* gas-phase reaction [Zn(CF3)2]2 → 2 Zn(CF3)2: PBE0-D3(BJ) (remark: not checked against measurements; the dimer is a loose pair) enthalpy of dissociation at 298 K 34.2 kJ/mol, ΔrS(298 K, 1 bar) 152 J/(mol K)
* gas-phase reaction [ZnHMe]2 → 2 ZnHMe: r2SCAN-D4//PBE0-D3(BJ) (remark: not checked against measurements) enthalpy of dissociation at 298 K 44.5 kJ/mol
* the gas-phase reaction Al2Me6 → 2 AlMe3: r2SCAN-D4//PBE0-D3(BJ) enthalpy of dissociation at 298 K 98.6 kJ/mol
* the gas-phase reaction [NbH5]2 → 2 NbH5: ωB97M-V//PBE0-D3(BJ) (remark: not checked against measurements; unsure, as CCSD(T) disagrees) enthalpy of dissociation at 298 K 267.2 kJ/mol, Gibbs free energy of reaction at 298 K and 1 bar 213 kJ/mol, Gibbs free energy of reaction at 500 K and 1 bar 175 kJ/mol, Gibbs free energy of reaction at 700 K and 1 bar 138 kJ/mol
* the gas-phase reaction [GaEt]2 → 2 GaEt: ωB97M(2)//PBE0-D3(BJ) enthalpy of dissociation at 298 K 38.2 kJ/mol
* the gas-phase reaction [LaMe3]2 → 2 LaMe3: ωB97M(2)//PBE0-D3(BJ) (remark: not checked against measurements) enthalpy of dissociation at 298 K 236.7 kJ/mol
* gas-phase reaction [ZnFCl]2 → 2 ZnFCl: ωB97M(2)//PBE0-D3(BJ) (remark: not checked against measurements) enthalpy of dissociation at 298 K 132.1 kJ/mol
* gas-phase reaction Mo2O2Cl8 → 2 MoOCl4: r2SCAN-D4//PBE0-D3(BJ) (remark: not checked against measurements) ΔH_diss(298 K) 31.9 kJ/mol